First-principles data

DFT (PBEsol) run on cubic GaAs, point defect Mo_Ga, defect charge of -1 (remark: from a small supercell, whose images affect the defect strongly; sensitive to a small gap between the defect's levels) finished: Mo–As stretching force constant for the 4 nearest As neighbors = 10.1 eV/Å²